Computed values

Task: estimate the transition-state theory on r2SCAN+rVV10 result for the reaction Ti(NMe2)4 → Ti(NMe2)3* + NMe2* (Ti(NMe2)4 = tetrakis(dimethylamido)titanium) at a full inhibitor layer of bis(dimethylamino)dimethylsilane (bound by SiMe2(NMe2)2 → SiC6H17N2* + ½ H2; 1.9 per nm²), less one molecule per cell, on clean ruthenium (0001) surface (1.57 nm² cell, gas at 10 Pa) (remark: not checked against measurements; from a constrained structure, not a true saddle; the inhibitors move aside, over an unknown barrier; the product can fall back, so it assumes a further step that takes 1 s; the top may be a constrained point on the way into the layer; with estimated vibrations).
Answer: log10 of the net rate per site in s⁻¹ at 150 °C, for this reaction in the absence of competing ones -0.8, log10 of the net rate per site in s⁻¹ at 250 °C, for this reaction in the absence of competing ones -2.7 and log10 of the net rate per site in s⁻¹ at 350 °C, for this reaction in the absence of competing ones -5.4

Task: estimate the transition-state theory on optB88-vdW//r2SCAN+rVV10 result for the reaction N-H* + Ru(EtCp)2 → N-Ru(EtCp)* + EtCpH (Ru(EtCp)2 = bis(ethylcyclopentadienyl)ruthenium) at a full inhibitor layer of acetylacetone (enol) (bound by Hacac + NH2* → C5H7O2* + NH3; 3.4 per nm²), less one molecule per cell, on amorphous Si₃N₄ with 4.3 NH₂ and 4.3 NH per 100 Å² of surface (1.16 nm² cell, gas at 10 Pa) (remark: not checked against measurements; its edge-sharing tetrahedra may be unusually reactive; one patch of a glass that a learned potential made; the slab has a lower form; with estimated vibrations).
Answer: log10 of the net rate per site in s⁻¹ at 150 °C, for this reaction in the absence of competing ones -26.8, log10 of the net rate per site in s⁻¹ at 250 °C, for this reaction in the absence of competing ones -22.0 and log10 of the net rate per site in s⁻¹ at 350 °C, for this reaction in the absence of competing ones -18.7

Task: estimate the transition-state theory on HSE06-D3(BJ)//r2SCAN+rVV10 result for the reaction O-[C3H9Si]* + Ru(acac)2(CO)2 → O-Ru(acac)(CO)2* + [C3H9Si]acac (Ru(acac)2(CO)2 = bis(acetylacetonato)dicarbonylruthenium) at a full inhibitor layer of (dimethylamino)trimethylsilane (bound by SiMe3(NMe2) + H* → SiC3H9* + C2H7N; 0.7 per nm²) on methylated amorphous SiO₂ with 2.8 Si-CH₃/nm² and 1.4 OH/nm² (model of SiOCH) (1.45 nm² cell, gas at 10 Pa) (remark: not checked against measurements; one patch of a glass that a learned potential made; the slab may have a lower form; with estimated vibrations).
Answer: log10 of the net rate per site in s⁻¹ at 150 °C, for this reaction in the absence of competing ones -34.4, log10 of the net rate per site in s⁻¹ at 250 °C, for this reaction in the absence of competing ones -28.4 and log10 of the net rate per site in s⁻¹ at 350 °C, for this reaction in the absence of competing ones -24.4

Task: estimate the transition-state theory on ωB97M-V//r2SCAN+rVV10 result for the reaction O-[C5H13O2Si]* + Ru(EtCp)2 → O-Ru(EtCp)* + [C5H13O2Si]EtCp* (Ru(EtCp)2 = bis(ethylcyclopentadienyl)ruthenium) at a full inhibitor layer of trimethoxy(propyl)silane (bound by Si(nPr)(OMe)3 + H* → SiC5H13O2* + CH4O; 2.5 per nm²), less one molecule per cell, on OH-terminated amorphous HfO₂ (6.7 OH nm⁻²) (1.19 nm² cell, gas at 10 Pa) (remark: not checked against measurements; from a constrained structure, not a true saddle; one patch of a glass that a learned potential made; the final products' energy is unknown; with estimated vibrations).
Answer: log10 of the net rate per site in s⁻¹ at 150 °C, for this reaction in the absence of competing ones -61.3, log10 of the net rate per site in s⁻¹ at 250 °C, for this reaction in the absence of competing ones -49.9 and log10 of the net rate per site in s⁻¹ at 350 °C, for this reaction in the absence of competing ones -42.2